{"formula": "Zn₃CdTe₄", "sg": "P6₃mc", "xc": "bond-order (force field)", "CdTe–ZnTe mixing energy (P63mc endmembers as reference) [meV/atom]": 0.106}
{"formula": "chalcopyrite-type zinc germanium phosphide", "case": "(110)-oriented surface, 3.9 Å thick film", "xc": "HSE06@PBE", "valence band maximum below the vacuum level [eV]": 6.21}
{"formula": "Sn₃ZnO₄", "sg": "Pmm2", "case": "sheet, number of layers: 1", "xc": "r2SCAN+D3(BJ)", "energy of cleavage [J m-2]": 0.38}
{"formula": "4H-silicon carbide", "case": "(101̄0)-oriented surface, film thickness: 10.7 Å, termination: H", "xc": "PW91", "electron affinity (EA) [eV]": 2.44}
{"formula": "SnHfO4", "sg": "Cmmm", "case": "(100) surface, 10.2 Å film", "xc": "HSE06@PBE", "valence band maximum below the vacuum level [eV]": 8.49}
{"formula": "C54 titanium digermanide", "sg": "Fddd", "case": "(010)-oriented surface, 10.7 Å thick film", "xc": "optB88-vdW", "calculated bandgap [eV]": 0.00, "expt.": "bulk TiGe2 (Fddd): band gap = 0 eV (metallic, no gap)"}
{"formula": "strontium lanthanum gallate", "sg": "I4mm", "case": "(100)-oriented surface, 7.7 Å thick film", "xc": "GGA-PBEsol", "surface energy σ [J m-2]": 1.06}
{"formula": "TaSiC₂", "sg": "P6₃mc", "case": "substitutional N impurity at the C site (N_C) (next to 4 Si), 4.17% N doping", "xc": "GGA-PBE", "lattice parameter a [angstrom]": 3.224, "c [angstrom]": 21.96, "mean distance between the dopant and its 4 nearest neighbours [angstrom]": 1.981, "atomic volume change ΔΩ/Ω_0 [%]": -0.455}
{"formula": "GeSi5N8", "sg": "I-4", "case": "O substituting for N (next to 1 Ge and 2 Si), 1 in 16", "xc": "GGA-PBEsol", "total magnetization of the cell [μB]": 0.999, "largest on-site spin moment [μB]": 0.324}
{"formula": "BaSrHf₂O₆", "sg": "Cmmm", "xc": "SCAN", "remark": "doubtful: it includes the strain energy of another functional's geometry", "ΔH_f [eV atom⁻¹]": -3.74}
{"formula": "MgAg₂", "case": "(001) film, thickness ≈ 10 Å, indexed as {0001} in the underlying hexagonal cell", "xc": "r2SCAN+D3(BJ)", "calculated bandgap [eV]": 0.00}
{"formula": "GeSiC₂", "sg": "R3m", "xc": "SCAN", "remark": "doubtful: it includes the strain energy of another functional's geometry", "ΔH_f [eV atom⁻¹]": 0.30}